1. AgF (argentous fluoride) [P6₃/mmc, No. 194], biaxially strained by -2.4% in the (0001) plane: LAK E_strained − E_unstrained 3.336 meV per atom, average in-plane stress (tensile positive) -1.162 GPa
2. MnAl (manganese aluminum) [Pm3̄m, No. 221], biaxially strained by -1.6% in the (110) plane: optPBE-vdW (remark: doubtful) E_strained − E_unstrained 5.573 meV per atom
3. CsSiS3 [P-1], -1.5% uniaxial strain along [100]: optB88-vdW E_strained − E_unstrained 1.516 meV per atom, longitudinal stress in uniaxial tension (+) or compression (−) -1.122 GPa
4. Ba₂TlTaO₆ [Fm3̄m, No. 225], +1.6% strain applied along the [001] axis: PET-OMat-S (machine-learned potential) E_strained − E_unstrained 1.762 meV per atom, longitudinal stress in uniaxial tension (+) or compression (−) 2.212 GPa
5. TiAg₃ [P6₃/mmc, No. 194], biaxially strained by +2% in the (0001) plane: HSE06 (remark: doubtful) E_strained − E_unstrained 7.520 meV per atom, average in-plane stress (tensile positive) 3.283 GPa
6. ordered Sc₀.₅Ga₀.₅N [P3m1, No. 156], -3% strain applied along the [11̄00] axis: LDA E_strained − E_unstrained 6.463 meV per atom, longitudinal stress in uniaxial tension (+) or compression (−) -5.428 GPa
7. Cd4HgS4Te [Imm2], -2% biaxial strain in the (001) plane: PET-OMat-S (machine-learned potential) E_strained − E_unstrained 3.164 meV per atom, average in-plane stress (tensile positive) -0.903 GPa
8. body-centered cubic elemental tantalum, [110]–[001] shear strain: +4.5%: PET-MAD-S 1.6 (machine-learned potential) E_strained − E_unstrained 5.209 meV per atom, shear component of the stress tensor 2.174 GPa